Fd-3m SrPd₂(110)/Fd-3m MgAl₂O₄(110) by r²SCAN+rVV10 with HSE06 band edges (remark: this method failed a lab check: a barrier's change between two metals on one substrate) → φ_Bn 3.19 eV, φ_Bp 4.08 eV
P-4m2 Si₃Ge(112) [diamond structure (110)]/F-43m InSb(110) stack by r²SCAN+rVV10 with HSE06 band edges → ΔE_v (Si₃Ge relative to InSb) -0.184 eV, ΔE_c (Si₃Ge relative to InSb) 0.552 eV
P63/mmc C(0001) on Fm-3m MgO(100) by r²SCAN+rVV10 → shortest interfacial contact distance 3.29 Å, interface dipole -0.341 eV
P4mm PbTiO₃(100) on a Pnma SrHfO₃(010) substrate by r²SCAN+rVV10 → work of separation 3.07 J m-2, shortest interfacial contact distance 1.91 Å, interface dipole 2.01 eV
Ru2Si on AlP(001) by r²SCAN with HSE06 band edges (remark: this method failed a lab check: a barrier's change between two contacts on one III–V crystal; this method failed a lab check: a barrier's change between two nitrides or other such compounds on Si or Ge) → φ_Bn 0.696 eV, φ_Bp 1.56 eV
C2/c Bi₂Ti₄O₁₁(201) on a Fm-3m CaF₂(111) substrate by r²SCAN+rVV10 → work of separation 0.818 J m-2, shortest interfacial contact distance 1.96 Å, interface dipole 0.845 eV
I4₁/amd Mo₂N(001) on a R-3m Ba₃V₂O₈(0001) substrate by r²SCAN+rVV10 (remark: this method failed a lab check: work of separation) → work of separation 0.544 J m-2
P4/nmm PrSF(001) on an I4/mmm Ca₂ZnN₂(001) substrate by r²SCAN+rVV10 → work of separation 0.634 J m-2, shortest interfacial contact distance 3.07 Å, interface dipole 2.13 eV
monolayer PdSe2 on Au(111) by r²SCAN+rVV10 → unrelaxed work of separation W_sep 0.803 J m-2, equilibrium interlayer distance d_eq 2.54 Å, contact work function 5.30 eV, vacuum level change (sheet-covered minus bare surface) -0.588 eV
Fm-3m Al(111) on a P6₃/mmc SrCuAs(11-20) substrate, coincidence cell 4 by r²SCAN+rVV10 (remark: this method failed a lab check: work of separation) → work of separation 1.29 J m-2
WTeSe on WSeTe by r²SCAN+rVV10 → binding energy E_b 17.8 meV/Å², van der Waals gap 3.72 Å, interface dipole 0.0945 eV
1L SnSe contacted by ZrN(100) by r²SCAN+rVV10 (remark: the sheet didn't stay whole) → unrelaxed work of separation W_sep 1.35 J m-2, equilibrium interlayer distance d_eq 2.89 Å, contact work function 2.25 eV, vacuum level change (sheet-covered minus bare surface) 1.23 eV
Pnma GeSe(100) on a Pm-3m Ca₃PN(100) substrate by r²SCAN+rVV10 → work of separation 1.13 J m-2, shortest interfacial contact distance 1.81 Å, interface dipole 1.78 eV
SrHf₀.₅Ge₀.₅O₃/PbHfO₃ interface (substrate: NdScO₃(001)) by a dielectric-dependent hybrid + SOC (remark: this method failed a lab check: barrier for electrons) → ΔE_c (PbHfO₃ relative to SrHf₀.₅Ge₀.₅O₃) -2.66 eV
P6₃/mmc SrCuAs(0001) on an I4/mmm Sr₄As₂O(101) substrate, coincidence cell 2 by r²SCAN+rVV10 → work of separation 1.21 J m-2, shortest interfacial contact distance 2.86 Å, interface dipole 0.207 eV
Pt(001)/KCl(001) interface by r²SCAN+rVV10 → interlayer distance at the interface 2.62 Å
P4/nmm PbBrF(001) on Fm-3m CrN(100) by r²SCAN+rVV10 → work of separation 0.509 J m-2, shortest interfacial contact distance 2.87 Å, interface dipole 0.210 eV
monolayer HfS2 on Al(111) by r²SCAN+rVV10 with HSE06 band edges (remark: this method failed a lab check: a barrier's change between two contacts, against spectra) → φ_Bn 0.290 eV, φ_Bp 1.76 eV
P21/c MoO2(100) on P-62m CaP(10-10), fit 2 by r²SCAN+rVV10 → shortest interfacial contact distance 2.19 Å, interface dipole 1.17 eV
I4/mmm TaNi2(112) on R32 Ni3S2(10-11) by r²SCAN+rVV10 → work of separation 3.23 J m-2, shortest interfacial contact distance 2.19 Å, ΔΦ (TaNi₂ relative to Ni₃S₂) -1.19 eV
I4/mmm Sm₂O₂Te(101) on a Fd-3m Si(110) substrate, coincidence cell 4 by r²SCAN+rVV10 → work of separation 0.880 J m-2, shortest interfacial contact distance 1.65 Å, interface dipole -1.98 eV
Pnma ThSe2(100) on P4/nmm NaMgAs(001) by r²SCAN+rVV10 with HSE06 band edges → ΔE_v (ThSe₂ relative to NaMgAs) -1.02 eV, ΔE_c (ThSe₂ relative to NaMgAs) -1.72 eV
BaCu2S2 (space group I41/amd) by r2SCAN meta-GGA → magnetic moment per atom 0.00 μB per atom
Fm-3m Al(100) on a Fm-3m ScAs(100) substrate by r²SCAN+rVV10 → work of separation 1.16 J m-2, shortest interfacial contact distance 2.54 Å, ΔΦ (Al relative to ScAs) -0.0736 eV